First-principles data

At the DFT-r2SCAN level, a Pd$_2$Ga/diamond (001) Schottky contact shows an areal energy density of the interface of 4.56 J m-2. According to r2SCAN+rVV10 with HSE06 band edges, TmTl (110) [Pm$\bar{3}$m]/La$_2$O$_3$ (110) [Ia$\bar{3}$] (remark: this method failed a lab check: a barrier's change between two metals on one substrate; 4f levels left out) has a Schottky barrier Φ$_n$ of 0.64 eV and a Schottky barrier Φ$_p$ of 4.27 eV. According to DFT-r2SCAN, the crystalline Zr$_3$Ti–a-HfSiO$_4$ interface, interfacial oxygen 4.5 nm⁻² (remark: a learned potential made the glass; this method failed its lab check) has an effective work function of 3.716 eV. At the r2SCAN+rVV10 level, the Au (111) [Fm$\bar{3}$m]/ZnO (11$\bar{2}$0) [P6$_3$mc] interface shows a minimum interfacial distance of 2.39 angstrom and a dipole potential step across the interface of 0.11 eV. At the r2SCAN+rVV10 level, the AgGaTe$_2$ (101) [I$\bar{4}$2d]/CsAgO (110) [I4/m] interface shows a work of separation per unit area of 0.34 J m-2, a minimum interfacial distance of 2.29 angstrom and a dipole potential step across the interface of 2.12 eV. According to r2SCAN+rVV10, Fm-3m Mg2Sn(111) on P4/nmm SrHCl(001) has a work of separation per unit area of 0.38 J m-2, a minimum interfacial distance of 2.56 angstrom and a dipole potential step across the interface of 0.48 eV. According to DFT-HSE06, interfacial sulfur impurity on silicon lattice sites, TiN(001) on Si(001) (1.35×10¹⁴/cm²) (remark: a lone dopant may differ; an idealized interface; the same calculation in r2SCAN failed its lab check) has an energy with respect to the main interfacial site when replacing Si in the silicon interior of 3.41 eV, an E(Si site, 3rd atomic layer of Si) − E(main interface site) of 1.95 eV and a relative energy E$_{rel}$ on a lattice site in the 1st atomic plane of Si (main interface site taken as zero) of 0.00 eV. According to r2SCAN+rVV10, monolayer MoSe2 on ZrN(100) has an ideal work of separation (unrelaxed) of 1.037 J m-2, an interfacial separation d$_{int}$ of 2.986 angstrom, a WF of the contact of 2.213 eV and a shift of the vacuum level caused by the 2D overlayer of 1.896 eV.